First-principles data

compound	space group	theory	remark	result
In4RhCoSr2	Amm2, orthorhombic	r2SCAN	-	elastic tensor component C44 26.8 GPa; elastic tensor component C55 27.9 GPa; elastic tensor component C66 50.1 GPa
IrPt2Te6	P-31m, trigonal	r2SCAN+rVV10	metallic, and in good metals electrons carry most of the heat	B/G 1.58; longitudinal sound velocity 3.35 km/s; shear wave velocity 1.96 km/s; mean sound velocity vm 2.18 km/s; Debye temperature 222 K; κ_min 0.48 W/m-K
ZrSe2O8	Pnma, orthorhombic	r2SCAN shifted to the HSE06 gap	-	photon energy at which the direct absorption coefficient reaches 1 μm⁻¹ 5.62 eV; calculated offset of the absorption onset above the band gap 0.74 eV; photon energy at which the direct absorption coefficient reaches 10 μm⁻¹ 6.13 eV; direct-transition absorption coefficient α(589 nm) 0.00 per μm; ideal solar conversion efficiency of a 0.5 micron thick PV cell without phonon-assisted absorption 0.0 %
TlSeO4	R-3, rhombohedral	r2SCAN	-	ΔE_hull 0.0 meV/atom; cohesive energy (E_coh) 3.44 eV/atom; ρ_calc 6.00 g cm⁻³; energy of formation including the spin-orbit interaction -0.748 eV/atom
La4AsTe3	R-3m	r2SCAN+rVV10	-	shear modulus of elasticity 31.1 GPa; Young modulus 80.1 GPa; transverse contraction ratio 0.29; ρ_calc 6.45 g cm⁻³; hydrostatic bulk modulus 62.5 GPa; A^U 2.8
La7SbBr12	R-3, rhombohedral	r2SCAN+rVV10	-	dNN(La–Sb) 3.00 angstrom; dNN(La–Br) 3.04 angstrom
PtMg11La	C2/m, monoclinic	r2SCAN	-	per-atom electron population of the occupied La(5d) states 3.2; centroid of the occupied La 5d PDOS (EF = 0) -1.22 eV; per-atom electron population of the occupied La(4f) states 0.1; centroid of the occupied La 4f PDOS (EF = 0) -0.96 eV; per-atom electron population of the occupied Pt(5d) states 9.5; centroid of the occupied Pt 5d PDOS (EF = 0) -3.22 eV
InPd6Y12	Im-3, cubic	r2SCAN	-	wavelength of the reflectance dip 520 nm; reflectivity at the dip 51 %